DFT results

With transition-state theory on r2SCAN+rVV10, we obtain for H2 adsorbed on a full inhibitor layer of HCOOH (bound by HCOOH + OH* → CHO2* + H2O; 4.1 per nm²) on OH-terminated amorphous SiO$_{2}$ (4.1 OH nm⁻²) (1.45 nm² cell) (remark: this method missed its lab check on layers' densities and losses; one patch of a glass that a learned potential made; the slab has a lower form) a log10 of the prefactor of molecular desorption in s⁻¹ (250 °C) of 12.7, a log10 of the rate constant of molecular desorption in s⁻¹ (150 °C) of 12.9, a log10 of the rate constant of molecular desorption in s⁻¹ (250 °C) of 12.9, a log10 of the rate constant of molecular desorption in s⁻¹ (350 °C) of 12.8 and a log10 of the rate constant of molecular desorption in s⁻¹ (450 °C) of 12.8.
Calculations on H2 adsorbed on a full inhibitor layer of benzenethiol (bound by PhSH → C6H5* + S* + ½ H2; 2.0 per nm²) on bare Mo(110) (1.54 nm² cell) with transition-state theory on r2SCAN+rVV10 (remark: this method missed its lab check on layers' densities and losses) yield a log10 of the prefactor of molecular desorption in s⁻¹ (250 °C) of 12.7, a log10 of the rate constant of molecular desorption in s⁻¹ (150 °C) of 12.9, a log10 of the rate constant of molecular desorption in s⁻¹ (250 °C) of 12.9, a log10 of the rate constant of molecular desorption in s⁻¹ (350 °C) of 12.8 and a log10 of the rate constant of molecular desorption in s⁻¹ (450 °C) of 12.8.
With transition-state theory on r2SCAN+rVV10, we obtain for H2 adsorbed on Si(100)-(2×1), with one H on each dimer atom, carrying the product of MoO2Br2 → MoOBr2(H)* + O* (with what it took from the surface in brackets) (1.18 nm² cell) (remark: not checked against measurements) a log10 of the prefactor of molecular desorption in s⁻¹ (250 °C) of 12.1, a log10 of the rate constant of molecular desorption in s⁻¹ (150 °C) of 12.6, a log10 of the rate constant of molecular desorption in s⁻¹ (250 °C) of 12.5, a log10 of the rate constant of molecular desorption in s⁻¹ (350 °C) of 12.4 and a log10 of the rate constant of molecular desorption in s⁻¹ (450 °C) of 12.4.